First-principles data

Crystal & Symmetry & Case & Theory & Remark & Result \\
\hline
InSc$_6$YN$_8$ & No. 12 & neutral In on the Sc site (In$_\text{Sc}$) (site 1 of 3), relative to the pure elements, supercell of 32 atoms & r2SCAN+SOC & doubtful: it includes the strain energy of another functional's geometry & formation energy 4.5 eV \\
AuCo$_2$Hf$_5$ & No. 140 & Ga-on-Au substitution (Ga$_\text{Au}$), substituted fraction x = 1/4 & r2SCAN+SOC & - & density of states within about 0.4 eV of the Fermi level 0.879 states/eV per atom \\